Simulation summary

[M06-2X] BaGaInS4 [P4/nbm]: calculated lowest direct bandgap = 6.178 eV
[HISS+SOC] MgB2GeO6 [R-3], +1.5% equibiaxial strain in (11-20): calculated band gap = 7.51 eV
[DFT (r2SCAN)] Ti-Hf compound TiHf3 [P4/mmm]: volume = 21.0 A^3/atom
[SG4] Ti-W-Pd compound Ti3WPd2 [Cmmm], at a pressure of 3 GPa: electronic density of states near the Fermi level (within about 0.2 eV) = 0.929 states/eV per atom